Simulation summary

crystal & space group & functional & remark & formation energy [eV per atom] \\
\hline
trigonal Sn$_4$SSe$_7$ & P3m1 & DFT-LDA & doubtful: it includes the strain energy of another functional's geometry & -0.3 \\
trigonal AlB$_2$N$_2$P & P3m1 & rVV10 & - & -0.5 \\
tetragonal SnHgPb$_2$Te$_4$ & P4mm & DFT (PBEsol) & - & -0.2 \\
ZnIn2SiP4 & I-42m & DFT (PBEsol) & - & -0.2 \\
Ti4InAlC2 & P-6m2 & hybrid DFT (HSE06) & doubtful: it includes the strain energy of another functional's geometry & -0.8 \\
cubic Li$_6$SbO$_5$I & F$\bar{4}$3m & DFT-LDA & - & -1.9 \\
rhombohedral Al$_3$Ga$_4$N$_4$As$_3$ & R3m & hybrid DFT (HSE06) & doubtful: it includes the strain energy of another functional's geometry & -0.3 \\
triclinic SiGe$_3$Te$_4$I$_4$ & P1 & rVV10 & doubtful: it relaxed to a cell whose proportions differ from the given one's by over 8% & -0.3 \\
tetragonal SnFeMn$_2$ & P4/mmm & vdW-DF-cx & - & 0.1 \\
trigonal V$_2$ZrS$_3$Se$_3$ & P3m1 & DFT-LDA & doubtful: it includes the strain energy of another functional's geometry & -1.0 \\
tetragonal In$_2$CdGeN$_4$ & I$\bar{4}$2m & vdW-DF2 & - & 0.1 \\
tetragonal ZrSc$_2$Mg$_2$ & I4/mmm & DFT (r2SCAN) & - & -0.1 \\